Computed values

We ran r2SCAN meta-GGA on orthorhombic Zr$_{4}$Nb$_{4}$Sn$_{3}$Ge (Amm2) (remark: doubtful: the cell and its end members may not have kept one structure) and found that its excess enthalpy over a mechanical mixture of I4/mmm ZrNbSn and I4/mmm ZrNbGe is 21.20 meV per atom.